crystal  space group  case  functional  remark  result
initially bare rutile SnO2(110), after replacing 4.7 O per nm² by 2 Cl each  -  1.29 nm² cell  r2SCAN+rVV10  sensitive to the slab's thickness  number of cleaved back bonds in the supercell 0.0
B adsorbed on free-standing single-layer 2H-WS2  -  -  r2SCAN+rVV10 with spin–orbit coupling  the same atoms are lower as another defect; such values missed their lab check  charge-state transition level (+1/0) referenced to the VBM 0.84 eV; charge-state transition level (+1/0) under the CBM 0.87 eV; (+1/0) transition level referenced to vacuum -4.88 eV; charge-state transition level (0/-1) referenced to the VBM 1.67 eV; charge-state transition level (0/-1) under the CBM 0.04 eV; (0/-1) transition level referenced to vacuum -4.05 eV
amorphous In-Ga-Zn-O (In:Ga:Zn = 3:1:1)  -  O atom (bonded to 4 In at 2.10 to 2.35 Å), defect-free, quenched sample 2  LAK on r2SCAN geometries  such values missed their lab check; a learned potential made the glass  ¹⁷O quadrupole coupling C_Q (eQV_zz/h) 3.11 MHz
a-Ta2O5 (4.7 OH/nm²)  -  reaction O-H* + Hf(NMe2)4 → O-Hf(NMe2)3* + HNMe2 (Hf(NMe2)4 = tetrakis(dimethylamido)hafnium) at a full inhibitor layer of butanethiol (bound by BuSH + OH* → C4H9S* + H2O; 3.1 per nm²), less one molecule per cell,, 1.27 nm² cell, gas at 10 Pa  transition-state theory on ωB97M-V//r2SCAN+rVV10  not checked against measurements; an upper limit; one patch of a glass that a learned potential made; the slab has a lower form; with estimated vibrations  log10 of the reactive sticking probability at 250 °C 0.0
Ir  Fm-3m  randomly placed Al atoms on Ir sites, 5.8 per 100 lattice sites, atoms at rest, averaged over directions  LDA + Kubo-Greenwood on PBEsol geometries  not checked against measurements; spin-orbit coupling, which is left out, would probably raise it  residual resistivity ρ_0 23.3 μΩ-cm; residual resistivity per unit defect concentration 4.0 μΩ cm per % of sites
alpha-cristobalite SiO2 (101) surface, single silanol coverage 4.9 /nm²  -  reaction O-H* + Sb(OEt)3 → O-Sb(OEt)2* + EtOH (first ligand exchange), 1.63 nm² cell  transition-state theory on ωB97M-V//r2SCAN+rVV10 with a CCSD(T) cluster correction  r2SCAN+rVV10 missed its lab check on barriers; a lower path may exist  log₁₀ of the first-order rate constant for reaction from the adsorbed state, in s⁻¹, at 100 °C 4.3; log₁₀ of the first-order rate constant for reaction from the adsorbed state, in s⁻¹, at 200 °C 6.1; log₁₀ of the first-order rate constant for reaction from the adsorbed state, in s⁻¹, at 300 °C 7.2; log₁₀ of the first-order rate constant for reaction from the adsorbed state, in s⁻¹, at 400 °C 8.0
β-Si3N4(0001) surface with 6.0 NH2/nm² and 6.0 NH/nm²  -  reaction N-H* + SiH2(NHtBu)2 → N-SiH(NHtBu)2* + H2 (first ligand exchange), 1.50 nm² cell  HSE06-D3(BJ)//r2SCAN+rVV10  -  slab LUMO energy relative to vacuum after the reaction step (any gaseous product removed) -0.88 eV
diamond-cubic Ge  Fd-3m  interstitial C, net spin 1 μB at charge +1 and 0 μB at charge 0  hybrid DFT (HSE06)  the spin is unsure; such values missed their lab check  Franck–Condon relaxation energy in charge state +1 after a vertical transition from charge state 0 0.26 eV; Huang–Rhys factor in charge state +1, starting from the geometry of charge state 0 13; ħΩ (charge +1, +1/0 configuration coordinate) 20 meV; Franck–Condon relaxation energy in charge state 0 after a vertical transition from charge state +1 0.13 eV; Huang–Rhys factor in charge state 0, starting from the geometry of charge state +1 9.2; ħΩ (charge 0, +1/0 configuration coordinate) 14 meV
a-HfO2 (6.7 OH/nm²)  -  reaction O-H* + HfCp2Me2 → O-Hf(C5H5)2Me* + CH4 (HfCp2Me2 = bis(cyclopentadienyl)dimethylhafnium) at a full inhibitor layer of butanethiol (bound by BuSH + OH* → C4H9S* + H2O; 3.3 per nm²), less one molecule per cell,, 1.19 nm² cell, gas at 10 Pa  transition-state theory on optB88-vdW//r2SCAN+rVV10  not checked against measurements; from a constrained structure, not a true saddle; one patch of a glass that a learned potential made; the top may be a constrained point on the way into the layer; with estimated vibrations  log10(net TOF / s⁻¹) at 150 °C, without competing reactions 3.4; log10(net TOF / s⁻¹) at 250 °C, without competing reactions 2.3; log10(net TOF / s⁻¹) at 350 °C, without competing reactions 1.5
gas-phase reaction AlH2(nPr) → AlH + C3H8  -  -  r2SCAN-D4//PBE0-D3(BJ)  not checked against measurements  ΔH^‡(298 K), single step 215.8 kJ mol⁻¹
an antiparallel bilayer of ZrSe2 midway between AbC AcB and AbC BaC stacking  -  at +4% biaxial strain, sites lettered from the bottom, anions in capitals  rev-vdW-DF2  not checked against measurements; sensitive to the choice of valence shells  ΔE vs. AbC AcB stacking 14.26 meV per unit cell; interlayer gap Δz between the interfacial atomic planes 3.164 Å
single interstitial Cu atom in a-HfAl2O5  -  charge +2, mean over cells' lowest sites  DFT (r2SCAN)  a learned potential made the glass  Bader charge of Cu 1.13 e; spin moment of the whole cell (N↑ − N↓) 1 Bohr magnetons
an intermediate of the gas-phase addition OsO4 + BH3 → OsH(O)3(BH2O)  -  singlet, with both the old and the new bonds  PW6B95-D3(BJ)//ωB97X-D3(BJ)  not checked against measurements  enthalpy change from the free reactants at 298 K -43.0 kJ mol⁻¹
S + Rb system (two neutral atoms in free space)  -  lowest electronic state found, relative to the separate atoms  scalar-relativistic ωB97M-V  not checked against measurements  energy relative to the separated atoms at R = 1.8 Å 4.238 eV; energy relative to the separated atoms at R = 2 Å 0.690 eV; energy relative to the separated atoms at R = 2.2 Å -1.210 eV; energy relative to the separated atoms at R = 2.4 Å -2.162 eV
O vacancy near the interface, SiO2 on Si3N4  -  2.7 Å into the amorphous SiO2 from interface 1, at a site bonded to 2 Si  hybrid DFT (HSE06)  one site in one model  net spin polarization N↑ − N↓ in charge state 0 0.00 Bohr magnetons; R_min(Si-Si) across the vacancy (charge 0) 2.63 Å
SiClF2(a) → SiClF(a) + F(a) on the Si-terminated (10-12) face of NbSi2  -  -  r2SCAN+rVV10//rev-vdW-DF2  not checked against measurements  reaction energy for separately adsorbed reactants and products 0.19 eV